When monoclinic CaGaO2Br in C2/m, no. 12 is calculated with r²SCAN, the E(VB) − E(VB−1) is 0.25 eV.

We ran r²SCAN on monoclinic Ba2CaB2S6 in C2/m, no. 12 and found that its E(VB) − E(VB−1) is 0.00 eV.